DFT (PBE) gives TiSi₂O₆ (C2) (at p = 5 GPa) a maximum distance from O to its first-shell neighbors of 1.810 Å and a (V − V_0)/V_0 of -15.40 %.